DFT results

Within r2SCAN with HSE06 band edges, N on S's site in La3AgSiS7 (P63) (site 6c at 0.12 0.59 0.77, in the growth that favours it most) is found to have an E_form at the VBM (q = +1) of 2.06 eV and an E_form at the VBM (q = -1) of 3.69 eV.
Within r2SCAN+rVV10, BiCO3 (R-3m, no. 166) is found to have a closest C–O contact distance of 1.28 angstrom and a closest Bi–O contact distance of 2.53 angstrom.
A tungsten antisite on the strontium site (WSr) in Ba2SrWO6 (C2/m, no. 12) was studied in r2SCAN with HSE06 band edges (remark: further charges may be stable), where its charge-state transition level (+4/+5) referenced to the VBM equals 0.86 eV and its charge-state transition level (+4/+5) under the CBM equals 3.44 eV.
A samarium-on-strontium substitution (SmSr) in SrSiN2 (P2_1/c, no. 14) (optimal growth conditions for forming the defect) was studied in r2SCAN with HSE06 band edges, where its formation energy ΔEf with the Fermi level at the center of the bandgap equals 0.44 eV.
Within r2SCAN with HSE06 band edges, a dysprosium-on-zirconium substitution (DyZr) in ZrO2 (zirconium(IV) oxide) (Pca2_1, no. 29) is found to have a full width at half maximum of the emission band at 300 K for electron capture at charge 0 of 0.64 eV.
Within r2SCAN, the (10-11) lonsdaleite germanium surface (Ge-terminated, with Ge beneath) is found to have a work function of 4.92 eV. In experiments on Ge (diamond, Fd-3m), the work function is 5 eV.
Within r2SCAN+rVV10, a neutral niobium vacancy (VNb) in Nb3Te4 (P6_3/m, no. 176) (niobium chemical potential at its upper limit) is found to have a formation energy before geometry optimization of 1.83 eV and a change in total magnetic moment of 0.0 Bohr magnetons.
A neutral rhodium vacancy (VRh) in B2 MgRh (rhodium chemical potential at its upper limit) was studied in r2SCAN, where its formation energy before geometry optimization equals 1.31 eV and its change in total magnetic moment equals 0.0 Bohr magnetons.
Within r2SCAN with HSE06 band edges, a nickel-on-zirconium substitution (NiZr) in NaCuZrS3 (Cmcm, no. 63) is found to have a ZPL position for electron capture by a center of charge -1 of 0.86 eV, a relaxation energy for electron capture in charge state -1 of 0.64 eV, a mean phonon energy ħω for electron capture at q = -1 of 28 meV, a Huang–Rhys factor (lower bound) for electron capture in the -1 charge state of 22.4 and a classical barrier for nonradiative electron capture in the -1 charge state of 0.02 eV.
Within DD-RSH-CAM, Sb vacancy in ZrRhSb (F-43m) is found to have a charge-state transition level (0/+1) referenced to the VBM of 0.60 eV, a charge-state transition level (0/+1) under the CBM of 0.77 eV, a charge-state transition level (-1/0) referenced to the VBM of 0.76 eV, a charge-state transition level (-1/0) under the CBM of 0.61 eV, a charge-state transition level (-2/-1) referenced to the VBM of 0.91 eV and a charge-state transition level (-2/-1) under the CBM of 0.47 eV.
Within r2SCAN+U, the (01-12) rhombohedral ferric fluoride surface (R-3c, no. 167) (terminated by a half-occupied layer of F, with F and Fe beneath) is found to have a surface energy σ of 0.70 J/m^2.
Within r2SCAN, the (11-20) surface of MgCN2 (R-3m) (ending in MgCN2 over MgCN2) is found to have a vertical relaxation of surface magnesium (negative towards the centre of the slab) of -0.23 angstrom, a vertical relaxation of surface nitrogen (negative towards the centre of the slab) of 0.02 angstrom and a vertical relaxation of surface carbon (negative towards the centre of the slab) of 0.04 angstrom.
LiInMo3O8 (P3m1, no. 156) was studied in r2SCAN, where its volume equals 11.0 Å^3/atom.
Sr6NiIr (C2/m, no. 12) was studied in r2SCAN+rVV10, where its closest Sr–Ir contact distance equals 2.92 angstrom and its closest Sr–Ni contact distance equals 2.96 angstrom.
The hydrogen interstitial (H_i) in Ca5Bi3F (I4/mcm, no. 140) was studied in HSE06, where its charge-state transition level (-1/0) referenced to the VBM equals 0.00 eV and its charge-state transition level (-1/0) under the CBM equals 0.42 eV.
Within HSE06, an oxygen interstitial (O_i) in BaTi5O11 (barium pentatitanate) (P2_1/c, no. 14) is found to have a charge-state transition level (-2/0) referenced to the VBM of 2.70 eV and a charge-state transition level (-2/0) under the CBM of 1.66 eV.
An antimony-on-tellurium substitution (SbTe) in Ba4Nb2TeO12 (R3m, no. 160) (optimal growth conditions for forming the defect) was studied in r2SCAN with HSE06 band edges, where its formation energy ΔEf with the Fermi level at the center of the bandgap equals 0.61 eV.
The fluorine–lanthanum complex (FO–LaZr) in ZrSiO4 (zirconium(IV) silicate) (I4_1/amd, no. 141) was studied in r2SCAN, where its minimum computed energy of the pair at 4.06 Å relative to the pair at its shortest separation (total charge 0) equals 0.39 eV, its minimum computed energy of the pair at 4.25 Å relative to the pair at its shortest separation (total charge 0) equals 0.31 eV, its minimum computed energy of the pair at 4.37 Å relative to the pair at its shortest separation (total charge 0) equals 0.38 eV, its minimum computed energy of the pair at 4.55 Å relative to the pair at its shortest separation (total charge 0) equals 0.17 eV and its minimum computed energy of the pair at 4.91 Å relative to the pair at its shortest separation (total charge 0) equals 0.32 eV.
Within r2SCAN, the (0001) Ta5S8 surface (P6_3/mmc, no. 194) (terminated by 4 S, with 4 Ta beneath) is found to have a work function of 5.95 eV.
CaNi (P63/mmc) was studied in r2SCAN+rVV10, where its E_f equals -0.08 eV per atom.
The nitrogen interstitial (N_i) in wurtzite zinc monoxide was studied in HSE06 (remark: further charges may be stable), where its FWHM at 300 K of the luminescence from hole capture by a centre of charge 0 equals 0.78 eV.
Within r2SCAN with HSE06 band edges, a nitrogen-on-sulfur substitution (NS) in BaAgScS3 (Pnma, no. 62) (4c site (0.41, 0.25, 0.07)) is found to have a charge-state transition level (-1/0) referenced to the VBM of 0.04 eV and a charge-state transition level (-1/0) under the CBM of 1.85 eV.
Within r2SCAN, the (11-20) surface of ZnSe (R3m) (ending in ZnSe over ZnSe, from the bulk band edges) is found to have an EA of 4.05 eV. Experiment gives ZnSe (F-43m) an electron affinity of 3.9 eV.
Within r2SCAN with HSE06 band edges, a potassium interstitial (K_i) in KScO2 (R-3m, no. 166) (remark: further charges may be stable) is found to have a zero-phonon energy for hole capture at a centre of charge 0 of 4.88 eV, a relaxation energy E_rel (hole capture, initial charge 0) of 0.95 eV, an average phonon energy for hole capture in charge state 0 of 59 meV, a S (Huang–Rhys, lower bound) for h⁺ capture at q = 0 of 16.0, a classical barrier ΔEb for non-radiative hole capture in the 0 charge state of 4.07 eV and an emission peak energy for radiative hole capture in charge state 0 of 3.93 eV.